Computed values

rev-vdW-DF2 gives Ti₂VSnSe₈ (P3m1) (on the lattice of W2VSnSe8) a mean nearest-neighbor separation of 2.568 angstrom and an average nearest-neighbor distance at the 6-coordinate Ti site of 2.551 angstrom.
r2SCAN gives Co₅Ni₃Pt₂ (Amm2) (+2.25% shear strain between [010] and [001]) a mean nearest-neighbor separation of 2.475 angstrom, a minimum distance from Ni to its nearest neighbors of 2.382 angstrom and a d_max from Ni to its first coordination shell of 2.705 angstrom.
r²SCAN+D3(BJ) predicts that ZrP₂O₆H₂ (P-3m1) (on the lattice of ZrP2O6F2) has a mean nearest-neighbor separation of 1.524 angstrom and a mean first-shell distance ⟨R⟩ for the H site of 1.392 angstrom.
r2SCAN predicts that Sn₄SSe₂Te (I-4m2) (on the lattice of Pb4SSe2Te) has a mean nearest-neighbor separation of 3.028 angstrom and an average nearest-neighbor distance at the 6-coordinate Sn site of 3.117 angstrom.
HSE06+D3 gives β-GaS (P63/mmc) (+6.75% shear strain between [11-20] and [1-100]) a mean nearest-neighbor separation of 2.306 angstrom, a minimum distance from S to its nearest neighbors of 2.306 angstrom and a d_max from S to its first coordination shell of 2.350 angstrom.
r2SCAN gives Ti2Pd3Au4 (C2/m) (on the lattice of Hf2Pd3Au4) a mean nearest-neighbor separation of 2.765 angstrom and an average nearest-neighbor distance at the 12-coordinate Ti site of 2.875 angstrom.
HSE06 gives WO₃ (P-42₁m) (+1.5% biaxial strain in the (110) plane, other dimensions held) a mean nearest-neighbor separation of 1.783 angstrom, a minimum distance from O to its nearest neighbors of 1.755 angstrom and a d_max from O to its first coordination shell of 2.039 angstrom.
rev-vdW-DF2 predicts that SnPtS4 (P3m1) (-3% biaxial strain in the (0001) plane, other dimensions held) has a mean nearest-neighbor separation of 2.464 angstrom, a minimum distance from Pt to its nearest neighbors of 2.384 angstrom and a d_max from Pt to its first coordination shell of 2.390 angstrom.
r²SCAN+rVV10 predicts that MnGeO2 (Cmc21) (+2% biaxial strain in the (010) plane, other dimensions held) has a mean nearest-neighbor separation of 1.937 angstrom, a minimum distance from Ge to its nearest neighbors of 1.907 angstrom and a d_max from Ge to its first coordination shell of 1.917 angstrom.
HSE06+D3 predicts that TiS₃ (P2₁/m) (+1.5% shear strain between [010] and [001]) has a mean nearest-neighbor separation of 2.225 angstrom, a minimum distance from S to its nearest neighbors of 2.013 angstrom and a d_max from S to its first coordination shell of 2.632 angstrom.
r2SCAN predicts that AgCu5P (P4/mmm) (+2.4% biaxial strain in the (100) plane, other dimensions held) has a mean nearest-neighbor separation of 2.449 angstrom, a minimum distance from Ag to its nearest neighbors of 2.690 angstrom and a d_max from Ag to its first coordination shell of 2.763 angstrom.
r2SCAN predicts that W₂Mo₂CrN₅ (P3m1) (+1.5% uniaxial strain along [0001], other dimensions held) has a mean nearest-neighbor separation of 2.148 angstrom, a minimum distance from N to its nearest neighbors of 2.073 angstrom and a d_max from N to its first coordination shell of 2.257 angstrom.
HSE06 predicts that Y₂GaAlN₄ (C2/m) (+1% uniaxial strain along [010], other dimensions held) has a mean nearest-neighbor separation of 2.209 angstrom, a minimum distance from N to its nearest neighbors of 2.140 angstrom and a d_max from N to its first coordination shell of 2.360 angstrom.
r2SCAN predicts that Mn3NbZn8 (P3m1) (on the lattice of Ti3NbZn8) has a mean nearest-neighbor separation of 2.595 angstrom and an average nearest-neighbor distance at the 16-coordinate Mn site of 2.971 angstrom.
PBEsol gives CrIr4 (I4/m) (on the lattice of CrCo4) a mean nearest-neighbor separation of 2.410 angstrom and an average nearest-neighbor distance at the 12-coordinate Ir site of 2.442 angstrom.
HSE06 gives a 2D form of WMoO₆ (-0.8% biaxial strain in its plane) a mean nearest-neighbor separation of 1.760 angstrom, an out-of-plane distance between the outermost atoms of 6.368 angstrom, a minimum distance from W to its nearest neighbors of 1.681 angstrom and a d_max from W to its first coordination shell of 2.009 angstrom.
r2SCAN gives FePt₄Ni₂Pd (Pm) (on the lattice of FeCo4Ni2Pd) a mean nearest-neighbor separation of 2.468 angstrom and an average nearest-neighbor distance at the 12-coordinate Pt site of 2.541 angstrom.
r2SCAN gives In₆IrTeSe (P-62c) (on the lattice of Sc6IrTeSe) a mean nearest-neighbor separation of 2.804 angstrom and a mean first-shell distance ⟨R⟩ for the In site of 3.128 angstrom.
PBEsol gives ReFeAl (I4mm) (on the lattice of MnFeAl) a mean nearest-neighbor separation of 2.377 angstrom and an average nearest-neighbor distance at the 12-coordinate Re site of 2.559 angstrom.
r2SCAN predicts that YAsTe (Pnma) (+1.5% shear strain between [001] and [100]) (remark: doubtful: the cells may differ in a second way, such as a distortion that only some of them made, so their differences needn't come from the stated change) has a mean nearest-neighbor separation of 2.896 angstrom, a minimum distance from Y to its nearest neighbors of 3.017 angstrom and a d_max from Y to its first coordination shell of 3.372 angstrom.
r2SCAN gives NbAu₂Zn (Fm-3m) (on the lattice of NbRh2Zn) a mean nearest-neighbor separation of 2.671 angstrom and an average nearest-neighbor distance at the 8-coordinate Au site of 2.671 angstrom.
PBEsol predicts that CdGd₃O (R-3m) (-3% uniaxial strain along [0001], other dimensions held) has a mean nearest-neighbor separation of 2.553 angstrom, a minimum distance from Cd to its nearest neighbors of 3.314 angstrom and a d_max from Cd to its first coordination shell of 3.368 angstrom.
rVV10 predicts that BiCrCl6 (C2) (spins up-up-down) has a mean nearest-neighbor separation of 2.427 angstrom.
PBEsol predicts that Na₃RuF₇ (Cm) (on the lattice of Ag3RuF7) has a mean nearest-neighbor separation of 1.979 angstrom and a mean first-shell distance ⟨R⟩ for the Na site of 2.527 angstrom.
r2SCAN predicts that AcFeO₆Br (P312) (on the lattice of AcFeO6I) has a mean nearest-neighbor separation of 2.005 angstrom and an average nearest-neighbor distance at the 6-coordinate Br site of 2.025 angstrom.
r2SCAN gives Ti2Cu2Co2ZnAl (P-4m2) (on the lattice of Ti2Ir2Co2ZnAl) a mean nearest-neighbor separation of 2.573 angstrom and an average nearest-neighbor distance at the 8-coordinate Cu site of 2.589 angstrom.
r²SCAN+D3(BJ) predicts that C16H8Br8GaS4Se8 (C2/c) (+1% uniaxial strain along [001], other dimensions held) has a mean nearest-neighbor separation of 1.566 angstrom, a minimum distance from C to its nearest neighbors of 1.089 angstrom and a d_max from C to its first coordination shell of 1.358 angstrom.
r2SCAN gives ZrIrSi (Pnma) (on the lattice of NbIrSi) a mean nearest-neighbor separation of 2.492 angstrom and an average nearest-neighbor distance at the 15-coordinate Zr site of 2.962 angstrom.
r2SCAN gives In₅GaAlSb₇ (R3m) (on the lattice of In5GaAlAs7) a mean nearest-neighbor separation of 2.766 angstrom and an average nearest-neighbor distance at the 6-coordinate Sb site of 2.791 angstrom.
r2SCAN predicts that In₂ZnSiO₄ (C2/m) (+4.5% biaxial strain in the (001) plane, other dimensions held) has a mean nearest-neighbor separation of 1.987 angstrom, a minimum distance from In to its nearest neighbors of 2.293 angstrom and a d_max from In to its first coordination shell of 2.485 angstrom.
r2SCAN predicts that InSb (+1.6% biaxial strain in the (110) plane, other dimensions held) has a mean nearest-neighbor separation of 2.865 angstrom, a minimum distance from Sb to its nearest neighbors of 2.865 angstrom and a d_max from Sb to its first coordination shell of 2.876 angstrom.
HSE06 predicts that ScGeNO₂ (Imma) (on the lattice of ScTiNO2) has a mean nearest-neighbor separation of 1.982 angstrom and an average nearest-neighbor distance at the 6-coordinate Ge site of 1.960 angstrom.